Calculated properties

According to PBEsol+D3(BJ), In2Al2Te3S3 (Cm) (remark: doubtful: it includes the strain energy of another functional's geometry) has a mixing enthalpy with respect to C2/m InAlS3 and C2/m InAlTe3 of 26.40 meV/atom.